First-principles data

BaCaAuZn in Amm2 / r²SCAN / Ca quadrupolar coupling constant C_Q (absolute value): 1.93 MHz / highest nuclear quadrupole resonance frequency of calcium: 0.398 MHz / electric field gradient (EFG) V_zz at zinc nuclei: 4.99 ×10²¹ V/m² / Zn quadrupolar asymmetry parameter η_Q: 0.10 / Zn quadrupolar coupling constant C_Q (absolute value): 14.7 MHz / highest nuclear quadrupole resonance frequency of zinc: 4.41 MHz
Ca2LaSnN in P4/mmm / r²SCAN / N quadrupolar coupling constant C_Q (absolute value): 1.21 MHz / highest nuclear quadrupole resonance frequency of nitrogen: 0.906 MHz
trigonal NiPd2Sb6 in P-31m, No. 162 / r²SCAN / Pd quadrupolar coupling constant C_Q (absolute value): 17.9 MHz / highest nuclear quadrupole resonance frequency of palladium: 5.36 MHz / electric field gradient (EFG) V_zz at antimony nuclei: 6.86 ×10²¹ V/m² / Sb quadrupolar asymmetry parameter η_Q: 0.57 / Sb quadrupolar coupling constant C_Q (absolute value): 90.1 MHz / highest nuclear quadrupole resonance frequency of antimony: 25.6 MHz
tetragonal Y2TiAlN in P4/mmm, No. 123 / r²SCAN / N quadrupolar coupling constant C_Q (absolute value): 1.30 MHz / highest nuclear quadrupole resonance frequency of nitrogen: 0.974 MHz
Sr2ScPt3Ge4 in P-4m2 / r²SCAN / Sc quadrupolar coupling constant C_Q (absolute value): 4.82 MHz / highest nuclear quadrupole resonance frequency of scandium: 1.03 MHz
monoclinic Na2MnPa2Se6 in C2/m, No. 12 / r²SCAN+rVV10 / Mn quadrupolar coupling constant C_Q (absolute value): 15.5 MHz / highest nuclear quadrupole resonance frequency of manganese: 4.55 MHz
Sr2Ni3ZnAs4 in P-4m2 / r²SCAN / Zn quadrupolar coupling constant C_Q (absolute value): 0.193 MHz / highest nuclear quadrupole resonance frequency of zinc: 0.058 MHz
orthorhombic HfTi2Al in Cmcm, No. 63 / r²SCAN / Ti quadrupolar coupling constant C_Q (absolute value): 13.4 MHz / highest nuclear quadrupole resonance frequency of titanium: 2.80 MHz / electric field gradient (EFG) V_zz at aluminum nuclei: 0.08 ×10²¹ V/m² / Al quadrupolar asymmetry parameter η_Q: 0.46 / Al quadrupolar coupling constant C_Q (absolute value): 0.284 MHz / highest nuclear quadrupole resonance frequency of aluminum: 0.082 MHz
orthorhombic Zr2VRh5 in Pbam, No. 55 / r²SCAN / V quadrupolar coupling constant C_Q (absolute value): 3.32 MHz / highest nuclear quadrupole resonance frequency of vanadium: 0.645 MHz
tetragonal Sr10MgRu4O20 in I4/m, No. 87 / r²SCAN / Ru quadrupolar coupling constant C_Q (absolute value): 54.8 MHz / highest nuclear quadrupole resonance frequency of ruthenium: 15.3 MHz
BaSrGe3 in Cmcm / r²SCAN / Sr quadrupolar coupling constant C_Q (absolute value): 12.2 MHz / highest nuclear quadrupole resonance frequency of strontium: 2.04 MHz
K2Zn(SeO4)2·6H2O in P21/c / r²SCAN / Zn quadrupolar coupling constant C_Q (absolute value): 12.2 MHz / highest nuclear quadrupole resonance frequency of zinc: 3.65 MHz / electric field gradient (EFG) V_zz at selenium nuclei: -1.65 ×10²¹ V/m² / Se quadrupolar asymmetry parameter η_Q: 0.66